First-principles data

1. gas-phase EI fragmentation pathway CH2FCH2F + e⁻ → CH2FCH2 + F⁺ + 2e⁻, parent molecule: 1,2-difluoroethane: CCSD(T)//ωB97X-D3(BJ) 0 K thermochemical threshold energy 22.08 eV
2. amorphous In-Ga-Zn-O (In:Ga:Zn = 1:3:2), In atom (bonded to 6 O; 3.88 Å from the defect) at an O vacancy holding one H (charge +1; as H on metal; the missing O was bonded to 1 Ga and 3 Zn; nearest metals Ga at 1.7 Å, Zn at 2.1 Å, Zn at 2.1 Å, Zn at 2.3 Å and Ga at 3.0 Å): DFT-r2SCAN (remark: such values missed their lab check, which had only other elements; a learned potential made the glass) ¹¹⁵In quadrupolar coupling constant C_Q 283 MHz, quadrupolar asymmetry 0.86